At the r2SCAN meta-GGA level, HfSnSe3Te (P3m1) shows a density of states N(E) averaged over approximately E$_{F}$ ± 0.4 eV of 0.106 states/eV per atom. At the r2SCAN meta-GGA level, a neutral carbon interstitial in body-centered cubic lithium metal (supercell size: 54 atoms) shows a density of states N(E) averaged over approximately E$_{F}$ ± 0.4 eV of 0.426 states/eV per atom.